DFT results

crystal & system & functional & remark & nuclear quadrupole coupling constant C_Q of ²H [MHz] & η (EFG) \\
\hline
a-InZnO (In:Zn = 2:1) & H atom (of a hydroxyl; nearest O at 0.970 and 2.15 Å; its O has In at 2.21 Å (which has 6 O), In at 2.27 Å (5 O)) at interstitial H (charge -1; as a hydroxyl; nearest metals Zn at 2.3 Å, In at 2.5 Å, In at 2.7 Å, In at 2.8 Å and In at 2.9 Å) & LAK on r²SCAN geometries & such values missed their lab check, which had only other elements; a learned potential made the glass; it may ionize in a larger cell; metals trap two of the electrons, and in HSE06 such forms are almost never as stable as charge +1 & 0.278 & 0.05 \\
a-GaZnO (Ga:Zn = 1:2) & H atom (neighbours Zn at 1.67 Å (which has 3 O), Zn at 1.76 Å (3 O), Zn at 1.92 Å (3 O); nearest O at 2.46 and 2.78 Å; H at 2.07 Å) at an O vacancy holding two H (charge 0; as two H on metals; the missing O was bonded to 1 Ga and 3 Zn; nearest metals Zn at 2.0 Å, Ga at 2.2 Å, Zn at 2.3 Å, Zn at 2.3 Å and Ga at 3.3 Å) & HSE06 on r²SCAN geometries & such values missed their lab check, which had only other elements; a learned potential made the glass & -0.049 & 0.14 \\